Computed values

W_Cu substitutional defect at the Σ5(310)[001] STGB in fcc Cu, 0.20 nm² of GB area per W atom, stretched perpendicular to the GB plane at 0 K, in-plane lattice parameters fixed, bicrystal of 40 sites, 3.6 Å minimum width, GBs 12 Å apart, strain measured from the undoped bicrystal length, tension taken as positive by r²SCAN → axial stress at an applied strain of 0% 0.0 GPa, axial stress at an applied strain of 3% 5.6 GPa, axial stress at an applied strain of 6% 10.4 GPa, axial stress at an applied strain of 9% 14.2 GPa, axial stress at an applied strain of 12% 17.3 GPa, axial stress at an applied strain of 15% 19.7 GPa